We ran HISS on an O vacancy with added NH near the interface of Al2O3 on As-terminated In0.5Ga0.5As(001) (in amorphous Al2O3, 1.0 Å from interface 1, where the upper (001) face of In0.5Ga0.5As, terminated by As, meets Al2O3) (remark: one site in one model; includes a wider rearrangement of the stack; not checked against measurements) and found that its binding energy (positive if bound) relative to a free NH radical (charge 0 before and after) is 5.63 eV, its binding energy (positive if bound) relative to a free NH radical (Fermi level at the VBM of In0.5Ga0.5As) is 5.63 eV, its binding energy (positive if bound) relative to a free NH radical (Fermi level at mid-gap of In0.5Ga0.5As) is 5.63 eV and its binding energy (positive if bound) relative to a free NH radical (Fermi level at the CBM of In0.5Ga0.5As) is 5.63 eV.
We ran r²SCAN+rVV10 on the band of the symmetric N-H stretch of weakly hydrogen-bonded NH2 bonded to Hf and Si (one mode per cell) at the reacting site after the step N-H* + HfCl4 → N-HfCl3* + HCl on β-Si3N4(0001) with 6.0 NH2/nm² and 6.0 NH/nm² (A_cell = 1.5 nm²) (remark: such values missed their lab check in r2SCAN+rVV10; the product may have lower forms) and found that its harmonic wavenumber is 3458 cm-1 and its harmonic wavenumber with D in place of H is 2501 cm-1.
When P trapped at a vacancy of Mo in Mo3Al (Pm-3n) (P next to 11 Mo and 1 Al, one Al atom moved from its own site to a site of Mo) is calculated with r2SCAN, the vibrational energy ħω of P in the fixed host (lowest of three modes) is 26 meV, the vibrational energy ħω of P in the fixed host (middle of three modes) is 30 meV and the vibrational energy ħω of P in the fixed host (highest of three modes) is 30 meV.
When gaseous BMe3(NHMe2) (name: (dimethylamine)trimethylboron) is calculated with ωB97M-V//ωB97X-D3(BJ), the C 2p share of the orbital emptied by vertical ionization is 63 %, the B 2p share of the orbital emptied by vertical ionization is 18 %, the H 1s share of the orbital emptied by vertical ionization is 13 %, the C 2s share of the orbital emptied by vertical ionization is 4 % and the root-mean-square radius of the orbital emptied by vertical ionization is 1.8 Å.
When the gas-phase dissociative ionization e⁻ + Hf(NMe2)3(NSi2H6) → Hf(NMe2)3⁺ + NSi2H6 + 2 e⁻ is calculated with ωB97M-V//ωB97X-D3(BJ) (remark: not checked against measurements), the thermochemical threshold energy at 0 K is 10.43 eV.
When gaseous V(NEtMe)2 (name: bis(ethylmethylamido)vanadium) is calculated with G0W0@ωB97X-D3(BJ)//ωB97X-D3(BJ) (remark: not checked against measurements), the binding energy of occupied level 7 (counted from the highest, with levels of like energy grouped) is 7.9 eV, the binding energy of occupied level 8 (counted from the highest, with levels of like energy grouped) is 9.7 eV, the binding energy of occupied level 9 (counted from the highest, with levels of like energy grouped) is 11.0 eV, the binding energy of occupied level 10 (counted from the highest, with levels of like energy grouped) is 11.2 eV, the binding energy of occupied level 11 (counted from the highest, with levels of like energy grouped) is 12.2 eV and the binding energy of occupied level 12 (counted from the highest, with levels of like energy grouped) is 12.8 eV.
When the exchange reaction Ti(CH3)Cl3(g) + Zn(C2H5)2(g) → Ti(C2H5)(CH3)Cl2(g) + Zn(C2H5)Cl(g) is calculated with transition-state theory with Eckart tunneling on ωB97M-V//ωB97X-D3(BJ) (remark: not checked against measurements; part of the path wasn't followed, so the barrier may be higher; overstated, as the saddle lies below the reactants), the log10 of the reaction probability per collision (100 °C, high-pressure limit) is -7.3, the log10 of the reaction probability per collision (200 °C, high-pressure limit) is -7.2, the log10 of the reaction probability per collision (300 °C, high-pressure limit) is -7.1 and the log10 of the reaction probability per collision (400 °C, high-pressure limit) is -7.1.
When the aqueous reaction Si(OH)2F-NHSiH3 + H3PO4 + H3O⁺ (Si–N cleavage, silicon nitride cluster model) (3 more waters included explicitly, 1 mol dm⁻³ etchant with its components already associated, proceeds associatively) is calculated with ωB97M-V/SMD//B3LYP-D4 (remark: this method missed its lab check; the change with temperature is unreliable; ωB97M-V's Si-N barriers are far below those from measured etch rates), the Gibbs energy barrier at 80 °C (largest rise from the reactants or any minimum reached first) is 39.7 kJ/mol, the log10 of the Eyring rate per bond in s⁻¹ (80 °C, 1 mol/L of preassociated etchant) is 7.0, the Gibbs energy barrier at 160 °C (largest rise from the reactants or any minimum reached first) is 56.4 kJ/mol and the log10 of the Eyring rate per bond in s⁻¹ (160 °C, 1 mol/L of preassociated etchant) is 6.1.
When As-site C at the 30° Al-core Shockley partial in AlAs (F-43m) (Burgers vector 1/6⟨112⟩, line along ⟨110⟩, glide plane (111), core structure: glide set, with its core atoms paired along the line, one defect per 16.1 Å of line) is calculated with HSE06 on r²SCAN geometries (remark: not checked against measurements; includes the potential of a charged line, which depends on the cell), the transition level above the bulk valence band (+1/-1, at the core) is 1.31 eV.
When (CH3)3CNH2* → CH3C(CH2)(CH3)NH2* + H* on ethylbenzene-precovered Mo(110) (1.7 molecules/nm²) (1.75 nm² cell, PhEt: ethylbenzene) is calculated with harmonic transition-state theory on optB88-vdW//rev-vdW-DF2 (remark: the same calculation in rev-vdW-DF2 missed its lab check on clean surfaces' barriers; the layer rearranges into a higher form than its reference, and a lower one may exist; the search may have missed a lower arrangement of the layer; may be too fast, as any rise to the separated fragments isn't counted), the log10 of the forward rate constant in s⁻¹ (200 °C) is 3.1, the log10 of the forward rate constant in s⁻¹ (300 °C) is 4.7 and the log10 of the forward rate constant in s⁻¹ (400 °C) is 5.8.
When the B_Si point defect near the SiO2/Si(001) interface (distance from interface 1 into the Si: 7.8 Å) is calculated with HISS (remark: one site in one model; shallow levels aren't counted), the stable charge across the gap of Si is -1 e.
When Zn2SnO4 (P4122) with 3.12% of the Zn atoms replaced by Ce (7.7×10²⁰ cm⁻³) (neutral dopants in a periodic supercell, site with 4 O neighbours, lattice fixed at the undoped host's r2SCAN values) is calculated with r2SCAN (remark: the same calculation in HSE06 missed its lab check; the relaxation didn't fully converge), the change from spin-orbit coupling in the optical effective mass (undoped host with as many electrons in rigid bands) is 0.0 %.